First-principles data

Formula	Space group	System	Theory	Remark	Highest phonon wavenumber at q = 0 (without LO–TO splitting) [cm^-1]
ordered Ta₀.₅Nb₀.₅C	R-3m, No. 166	1.5 GPa	PET-OMat-S (machine-learned potential)	without LO-TO splitting	657